Calculated properties

crystal, space group, case, functional, remark, result
Sn3CdMg2O6, "Cm, No. 8", "[100], [010] shear strain component = +4.5%", rev-vdW-DF2, -, energy relative to the unstrained structure 0.756 meV per atom; shear stress component 0.307 GPa
Ti3HfO8, "Immm, No. 71", "ε_[100] = -0.8%, uniaxial", GFN1-xTB (tight binding), -, cell volume per atom 9.7 Å^3/atom
VNbSe4, "Pm, No. 6", -, r2SCAN+D3(BJ), -, average distance from the V site to its 6 nearest neighbors 2.528 Å
PdPt2Sb2, R-3m, +2% uniaxial strain along [11-20], SG4, -, density of electronic states g(E) within roughly 0.2 eV on either side of the Fermi level 0.365 states/eV per atom; energy relative to the unstrained structure 1.201 meV per atom; stress along the uniaxial loading direction (positive for tension) 0.995 GPa
Ni7Rh, "Fm-3m, No. 225", -, PET-OMat-S (machine-learned potential), -, compression modulus 200 GPa
MnMoCaP2, "I-4m2, No. 119", -, MS-PBEl, -, density of electronic states g(E) within roughly 0.2 eV on either side of the Fermi level 0.541 states/eV per atom; electron spin polarization in an energy window around EF -8.54 %; max. atomic spin moment ms 2.718 Bohr magnetons
AlInN2, "Pmc21, No. 26", -, TPSS, -, directional harmonic mean hole mass ⟨1/mh*⟩⁻¹ 0.463 m₀
Sr3SiH2, "Cmcm, No. 63", -, PET-OMat-S (machine-learned potential), -, lowest optical phonon frequency at Γ (imaginary shown as negative) 56.56 cm^-1
Ga3N2P, R32, on the lattice of Ga3N2As, r2SCAN, -, effective mass of electrons 0.26 m₀
Fe4Co2PdNi, P4mm, -1% uniaxial strain along [110], MACE-MPA-0 (machine-learned potential), doubtful: it relaxed to a cell whose proportions differ from the given one's by over 8%, cell volume per atom 12.3 Å^3/atom
Ga6Ca4O12S, "I-43m, No. 217", -, PBEsol, -, formation energy from the elements -2.29 eV/atom
C13H9BrN2O2Te, "P21/c, No. 14", -, rVV10, doubtful, directional harmonic mean hole mass ⟨1/mh*⟩⁻¹ 5.060 m₀